Simulation summary

Crystal  Space group  Method  States at the Fermi level per eV per atom of its element (Cr 3d)  States at the Fermi level per eV per atom of its element (Ti 3d)  States at the Fermi level per eV per atom of its element (Te 5s)  States at the Fermi level per eV per atom of its element (Te 5p)
TiCr$_{2}$Te$_{4}$  Cm  r²SCAN  0.37  0.98  0.022  0.13